r2SCAN run on Mo3Si (Pm-3n, #223), Rh impurity, rich limits set by the pure elements or spontaneous vacancies, ignoring other compounds (remark: this method missed its lab check; this route is in doubt) finished: equilibrium activation energy Q for diffusion via Mo vacancies in the Mo-rich limit, measured from its lowest-energy site = 5.13 eV, equilibrium activation energy for diffusion by the Mo vacancy mechanism, relative to its most stable site (Si-rich limit) = 3.99 eV